DFT results

According to PBE, MoSn2 [P6222] has a V/N of 19.9 A^3/atom. According to PBEsol, NiF2 (nickel(II) fluoride) [P42/mnm] (on the lattice of VF2) has a largest atomic spin magnetic moment of 1.724 μB. As measured, unstrained NiF2 (rutile, P42/mnm) has an ordered moment of 2 μB (for Ni). According to GFN1-xTB (tight binding), ordered Sn0.25Ge0.75 [P-4m2] (remark: without LO-TO splitting) has a highest optical phonon frequency at Γ of 230 cm^-1. According to PBEsol, Pb2GeS3 [P-3m1] (+2.4% biaxial strain in the (0001) plane, other dimensions held) has an energy difference ΔE with respect to the unstrained lattice of 10.77 meV atom⁻¹ and a direction-averaged in-plane stress σip (positive for tension) of 2.988 GPa. According to r²SCAN, HfO2 (hafnia) [P42/mnm] (on the lattice of VO2) has a calculated electronic band gap of 4.71 eV. Experimentally, unstrained HfO2 (monoclinic, P21/c) has a band gap of 5.7 eV. At the PBE level, B3N2P [Imm2] shows a softest optical mode frequency at q = 0 (negative if unstable) of 367.6 cm^-1. According to PBEsol, TiRu2NbO8 [Cmmm] (remark: doubtful) has an enthalpy of formation of -1.97 eV per atom. According to rev-vdW-DF2, YSc2N3 [I4/mmm] (+2.4% biaxial strain in the (001) plane, other dimensions held) has an energy difference ΔE with respect to the unstrained lattice of 18.58 meV atom⁻¹ and a direction-averaged in-plane stress σip (positive for tension) of 9.300 GPa.